Crystal  Symmetry  Case  Theory  Remark  Result  experimental value
B2 cobalt aluminide  Pm-3m  on the lattice of CoFe  DFT-PBEsol  doubtful  electronic density of states near the Fermi level (within about 0.2 eV) 0.382 states/eV per atom; G_Hill 136.0 GPa; E_Hill 337.6 GPa; single-crystal elastic constant C11 353.2 GPa  unstrained CoAl (B2, Pm-3m): Young's modulus = 294 GPa
HfZr3N4  Pm-3m  -  DFT-PBE  -  electronic density of states near the Fermi level (within about 0.2 eV) 0.333 states/eV per atom  -
SnSi2  P-3m1  -  DFT (LDA)  -  electronic density of states near the Fermi level (within about 0.2 eV) 0.227 states/eV per atom  -
PdNiAu2Sn4  P-3m1  -  DFT-PBEsol  -  electronic density of states near the Fermi level (within about 0.2 eV) 0.414 states/eV per atom  -
SnPbGe2  Pmn21  -2% biaxial strain in the (001) plane  DFT-PBEsol  -  electronic density of states near the Fermi level (within about 0.2 eV) 0.116 states/eV per atom; elastic strain energy 5.120 meV per atom; average of the two in-plane principal stresses (tension taken as positive) -1.428 GPa  -
MnCoB2  I-4m2  -  DFT-PBE  -  electronic density of states near the Fermi level (within about 0.2 eV) 0.605 states/eV per atom; spin polarization near EF 31.36 %; largest atomic spin magnetic moment 1.573 μB  -
NbSnS2Se2  -  two-dimensional crystal  WC  -  electronic density of states near the Fermi level (within about 0.2 eV) 0.410 states/eV per atom  -
cubic Laves phase lanthanum dialuminide  -  at 6 GPa  DFT (LDA)  -  electronic density of states near the Fermi level (within about 0.2 eV) 0.600 states/eV per atom  -